Calculated properties

| Formula | System | Functional | Remark | Result |
|---|---|---|---|---|
| bare NiAl(110) | surface Ni atom (bonded to 6 Al and 4 Ni, and to C of the adsorbate; level with the adsorbate-free surface's top heavy atom) beside reacted CO2 (split into O (on Al and Ni) and CO (on Ni)), coverage 1.08 per nm² | RPBE ΔSCF on r2SCAN+rVV10 geometries | its lab check passed, but had no case like this; other products may be lower | core-level Ni 2p3/2 binding energy (from the Fermi level, calibrated to one measured line) 853.66 eV; core-level Ni 2p3/2 binding-energy shift (relative to the substrate's own line) 0.79 eV |
| NiSi(010) (clean surface, Pnma indexing, b = shortest axis) | surface Ni atom (bonded to 4 Si, and to Si of the adsorbate; level with the adsorbate-free surface's top heavy atom) beside reacted SiCl2 (split into ClSi (on Ni and Si) and Cl (on Si)), surface coverage 0.89 nm⁻² | RPBE ΔSCF on r2SCAN+rVV10 geometries | its lab check passed, but had no case like this; the thin slab distorts; the surface is metastable, as it has a lower form; its calibration, in a metal, may not carry over; other products may be lower | core-level Ni 2p3/2 binding energy (from the Fermi level, calibrated to one measured line) 853.26 eV |